Task: estimate the r2SCAN-L result for a neutral Ag vacancy in ScAgZn2 in Fm-3m (32-atom cell, from the pure elements) (remark: doubtful: it includes the strain energy of another functional's geometry).
Answer: ΔE$_{f}$ 1.63 eV

Task: estimate the LDA result for a neutral Ba-site vacancy in Ba$_{2}$CaMg$_{3}$ in P4/mmm (24-atom supercell, referenced to the pure elements).
Answer: ΔE$_{f}$ 1.93 eV

Q: What does r2SCAN+rVV10 give for a neutral K antisite on the Cs site in CsK$_{2}$InCl$_{6}$ in R3 (40-atom supercell, referenced to the pure elements)?
A: The ΔE$_{f}$ is 0.13 eV.

Q: What does MACE-MPA-0 (machine-learned potential) give for a neutral Zn-site vacancy in Y$_{4}$ZnSe$_{3}$ in I4/mmm (32-atom supercell, referenced to the pure elements)?
A: The ΔE$_{f}$ is 1.06 eV.